DFT results

We ran HSE on the (012) surface of SrNb2O6 (space group P21/c) (ending in 2 O over SrO2, from the bulk band edges) and found that its ionization energy is 7.26 eV.

We ran r2SCAN with HSE06 band edges on H_i in sillimanite (Al2SiO5) (in the growth that favours it most) and found that its formation energy with Fermi level in mid gap is 1.74 eV.